Calculated properties

SnTiBa2O6 (P4/mmm) / PBEsol (remark: doubtful) / hole mass (harmonic mean over directions): 1.064 m_e
CdPbSe2 (P3m1) / HSE03 / calculated band gap: 1.42 eV
AgAu2Co (Pmm2), (001)-plane biaxial strain: +1% / PBE / volume: 16.6 Å³/atom
ordered VW0.5Mo0.5Te4 (P3m1), (0001) plane strained biaxially by +1%, remaining dimensions unchanged / PBE / magnetic moment: 0.16 μB/atom
ordered Ba0.5Sr0.5ZrO3 (Pmm2) / HSE06@PBE / calculated band gap: 5.20 eV
ordered YSc0.5Al0.5N2 (R-3m) / PBE / lattice constant a: 3.282 Å / lattice constant c: 31.77 Å / density: 5.139 g/cm³ / mean distance to the nearest neighbour: 2.279 Å / shortest distance from Al to its first shell of neighbours: 2.200 Å / longest distance from Al to its first shell of neighbours: 2.200 Å
Si4C3Ge (Cm), +1% uniaxial strain along [001] / optB88-vdW / density of states within about 0.2 eV of the Fermi level: 0.110 states/eV per atom
ordered W0.5Mo0.5 (Cmmm) / r2SCAN+SOC (remark: doubtful: it includes the strain energy of another functional's geometry) / energy relative to the Imma structure: 2.16 meV/atom
ordered Cd0.4Zn0.6S0.6Se0.4 (R3m), (0001)-plane biaxial strain: +1.6% / WC / calculated band gap: 1.39 eV
IrLaP (I4_1md), (110)-plane biaxial strain: -2.25% / rev-vdW-DF2 / volume: 20.4 Å³/atom
SnSi7 (Amm2), +2% biaxial strain in the (001) plane / r2SCAN / energy relative to the unstrained cell: 8.502 meV/atom / mean in-plane stress, positive in tension: 3.049 GPa
Bi2MnS4, nanosheet / PBEsol / electron affinity: 4.70 eV